DFT results

Crystal & Symmetry & System & Theory & Compression modulus [GPa] \\
\hline
monoclinic Ag₂ZnSiSSe₃ & Cm & at the lattice parameters of Ag₂CdSiSSe₃ & MACE-MPA-0 (machine-learned potential) & 37 \\
tetragonal MgSc₂Rh intermetallic & P4/mmm & at the lattice parameters of MgSc₂Co & DFT (PBEsol) & 68 \\